gaseous Ga(EtCp)Me⁻ (singlet, rearranged, anion of: (ethylcyclopentadienyl)(methyl)gallium) was studied in ωB97X-D3(BJ), where its distance between the closest pair of gallium and carbon atoms equals 2.112 angstrom.